First-principles data

protolysis transition state (TaBr₅ + HN(CH₃)₂ → Ta(N(CH₃)₂)Br₄ + HBr, gas phase), on the S = 0 spin surface
functional: ωB97X-D3(BJ)
magnitude of ν_imag: 45 cm^-1
Hirshfeld partial charge summed over the first reactant's atoms: -0.15 e

the first transition state in the aqueous cleavage of the Ta-N bond of TaO(OH)2-NHTaO(OH)2 (a cluster model of the oxidised surface of a nitride of Ta) by H2O2 (keeping its O-O bond), 3 further explicit waters, etchant at 1 mol/L, a path on which the metal first binds the new group; at this point: Ta-O forms
functional: B3LYP-D4/C-PCM
magnitude of the imaginary frequency ν‡: 89 cm^-1